Crystal; Space group; Method; Remark; Heat of formation [eV atom⁻¹]
FeCe₃N; Pm3̄m, #221; MACE-MPA-0 (machine-learned potential); not the ground state; -0.4
Au2Cu2SnSb; R3m; PET-OMAD-S (machine-learned potential); -; 0.1
ordered Ba₁.₅Sr₀.₅GeSe₄; Pm, #6; WC; -; -1.4
ordered Sr₂In₀.₅Ga₂.₅Si; Imm2, #44; DFT (PBEsol); -; -0.5
Mo₄Ru₂Nb₃; P3̄m1, #164; HSE06 hybrid DFT; doubtful: it includes the strain energy of another functional's geometry; 0.0
AlNb; Cmmm, #65; HSE06 hybrid DFT; doubtful: it includes the strain energy of another functional's geometry; -0.4
Zr₂ScMgN; P4/mmm, #123; PET-MAD-S 1.6 (machine-learned potential); -; -0.9
Be₃Cd₃S₅Te; P3m1, #156; BEEF-vdW; -; -0.6
HfTa3Pt8; Immm; MACE-MPA-0 (machine-learned potential); -; -0.8
CuAgBa₂Sb₂; P6̄m2, #187; mBEEF; -; -0.9
RhAuO₂; P6₃/mmc, #194; DFT-LDA; -; -0.7
TaNb3V2C3; P3m1; rVV10; doubtful: it includes the strain energy of another functional's geometry; -0.4
Ca₂YSbO₆; R3, #146; r2SCAN meta-GGA; -; -2.9
Au₆As₂O₆SeS; R3, #146; rMS-RPBEl; -; -0.2
MgZr3; P63/mmc; DFT (PBEsol); -; 0.0
ordered InSb₀.₇₅P₀.₂₅; Cm, #8; AM05; doubtful: it includes the strain energy of another functional's geometry; -0.1